DFT (r2SCAN) predicts that TiSiC2 (space group P3m1, No. 156) has an E_form of -0.26 eV/atom.
DFT (PBEsol) predicts that tantalum niobium nitride (TaNbN) (space group P-3m1, No. 164) has an elastic stiffness coefficient c33 of 447.9 GPa, an elastic stiffness coefficient c44 of 115.0 GPa, a direction-averaged Drude plasma frequency of 5.856 eV, an intraband plasma frequency ωp (E ∥ ab) of 5.705 eV, an intraband plasma energy for polarisation parallel to the c axis of 6.147 eV and a directionally averaged resistivity–mean free path product of 10.71 10⁻¹⁶ Ω m².
hybrid DFT (HSE06) gives the Pd-Zn compound PdZn2 (space group P-3m1, No. 164) a cell volume per atom of 15.0 Å³/atom.
PET-OMAD-S+D3(BJ) (machine-learned potential) gives ordered Mg0.5Cd0.5Se (space group Pmc2_1, No. 26) a relative energy E_rel (reference: P-4m2 structure) of -1.05 meV per atom.
r²SCAN+rVV10 gives Nb4Ag3 (space group P6/mmm) a N(E) within ~0.2 eV of EF of 0.892 states/eV per atom.
DFT (PBEsol) gives strontium tin selenide (Sr2SnSe3) (space group P-3m1, No. 164) (remark: doubtful) an average high-frequency dielectric constant of 7.920 and a directionally averaged long-wavelength refractive index of 2.814.
r²SCAN+D3(BJ) gives TiMo3S6Te2 (space group P3m1, No. 156) an elastic stiffness coefficient c33 of 55.48 GPa, an elastic stiffness coefficient c44 of 13.70 GPa and a VRH Poisson's ratio of 0.241.
DFT (PBEsol) gives Ba3CoN2O (space group P4/mmm) (remark: without LO-TO splitting) a top zone-centre optical mode of 787 cm-1.
DFT-LDA predicts that the Zr-V-Ir compound ZrVIr (space group Imma, No. 74) (remark: doubtful: it includes the strain energy of another functional's geometry) has an E_form of -0.68 eV/atom.
DFT (PBEsol) predicts that sodium palladium sulfide (Na2PdS2) (space group Cmc2_1, No. 36) has a static k value of 12.0.
vdW-DF-C09 gives C (carbon) (space group R-3m, No. 166) (uniaxial ε_[0001] = +3.6%, ε⊥ = 0) (remark: doubtful: the k-mesh, or the interpolation on it, may be too coarse; without LO-TO splitting) a top zone-centre optical mode of 1610 cm-1. Experimentally, unstrained C (diamond, Fd-3m) has a highest zone-centre phonon of 1332 cm⁻¹ (single crystal, Raman).
DFT (PBEsol) gives barium manganese germanide (BaMnGe) (space group P4/nmm, No. 129) (at 2 GPa) (remark: without LO-TO splitting) a top zone-centre optical mode of 284 cm-1.